Calculated properties

At the HSE06 on r2SCAN+rVV10 geometries level, monolayer ZrS2 on a polar monolayer of CuGaP2Se6 (√3×√3 on 1×1 cells, rotated by 30°, the polar layer strained to fit, the polar layer's dipole towards ZrS2, which lies on its side with the Cu) (remark: not checked against measurements) shows a valence band offset (ZrS2's edge minus the polar layer's) of -0.972 eV, a valence band edge of ZrS2 relative to the vacuum below the polar layer of -7.399 eV, a conduction band offset (ZrS2's edge minus the polar layer's) of -0.799 eV and a conduction band edge of ZrS2 relative to the vacuum below the polar layer of -5.371 eV.
At the optB86b-vdW level, a vertical stack of monolayer HfS₂ (top) and polar monolayer CuBiP₂S₆ (bottom) (HfS₂ on the polar layer's Cu-bearing face, √3×√3 on 1×1 cells twisted by 30°, polar layer strained to fit with its dipole pointing at the interface) (remark: not checked against measurements) shows a valence band offset (HfS2's edge minus the polar layer's) of -0.442 eV, a valence band edge of HfS2 relative to the vacuum below the polar layer of -6.761 eV and a conduction band edge of HfS2 relative to the vacuum below the polar layer of -5.580 eV.